Task: estimate the r2SCAN with HSE06 band edges result for W vacancy in WO3 (Pbcn) (remark: further charges may be stable).
Answer: E(2+/+) - E_VBM 1.35 eV, E_CBM - E(2+/+) 1.53 eV, E(+/-) - E_VBM 1.53 eV, E_CBM - E(+/-) 1.35 eV, E(-/2-) - E_VBM 1.89 eV and E_CBM - E(-/2-) 0.99 eV